First-principles data

According to r2SCAN+U+rVV10, LiCa₂Mg₁₂Ni₄AlO₂₀ (#8) has a net magnetic moment of 0.00 μB per atom. At the DFT (r2SCAN) level, ScZr₂TlC₂S₂ (#166) shows a net magnetic moment of 0.00 μB per atom. At the DFT (r2SCAN) level, Mg3Hf3Ni15Si7 (R3m) shows a net magnetic moment of 0.00 μB per atom. At the DFT (r2SCAN) level, ZnAl₂SnP₄ (#82) shows a net magnetic moment of 0.00 μB per atom. At the DFT (r2SCAN) level, Hf₅Pb₂B₈ (#187) shows a net magnetic moment of 0.00 μB per atom. According to r2SCAN+rVV10, LaSCl (#216) has a net magnetic moment of 0.00 μB per atom. At the r2SCANh level, Ba₁₄AcBi₆In₆TaO₄₂ (#148) shows a net magnetic moment of 0.00 μB per atom. At the r2SCAN+rVV10 level, Ca₄PbS₅ (#87) shows a net magnetic moment of 0.00 μB per atom. At the DFT (r2SCAN) level, ordered Sr₀.₅Ca₀.₅UO₄ (#166) shows a net magnetic moment of 0.00 μB per atom. At the DFT (r2SCAN) level, Zn₂Au₃TaO₆ (#12) shows a net magnetic moment of 0.00 μB per atom. According to DFT (r2SCAN), Mn4GeSi (P2/m) has a net magnetic moment of 0.00 μB per atom. At the r2SCAN+rVV10 level, Sc₄SiN₃ (#194) shows a net magnetic moment of 0.00 μB per atom. At the DFT (r2SCAN) level, V₃CP (#63) shows a net magnetic moment of 0.00 μB per atom. According to DFT (r2SCAN), NaTaN₂ (#227) has a net magnetic moment of 0.00 μB per atom. At the hybrid DFT (HSE06) level, BaI₂ (#225) shows a net magnetic moment of 0.00 μB per atom. At the r2SCAN+rVV10 level, Cs₁₈O₄Te₃ (#11) (remark: the magnetic order is undecided) shows a net magnetic moment of 0.08 μB per atom. At the DFT (r2SCAN) level, Li₄MgO₃ (#166) shows a net magnetic moment of 0.00 μB per atom. According to hybrid DFT (HSE06), Ag₂₄(AsO₄)₇(PO₄) (#81) has a net magnetic moment of 0.00 μB per atom. At the DFT (r2SCAN) level, YNi₃ (#115) shows a net magnetic moment of 0.15 μB per atom. Experimentally, YNi3 (R-3m) has a saturation moment per atom of 0.03 μB (magnetic measurement). At the r2SCAN+rVV10 level, Rb22Zn5As10O (P-1) shows a net magnetic moment of 0.00 μB per atom. According to r2SCANh, Ag₂HgGeS₄ (#7) has a net magnetic moment of 0.00 μB per atom. According to DFT (r2SCAN), Sr3LaAl8 (R3m) has a net magnetic moment of 0.00 μB per atom. At the DFT (r2SCAN) level, NiCr₃Ru₄(BO₃)₈ (#1) (remark: the magnetic order is undecided) shows a net magnetic moment of 0.10 μB per atom. According to DFT (r2SCAN), BiMg2TaO6 (R3) has a net magnetic moment of 0.00 μB per atom.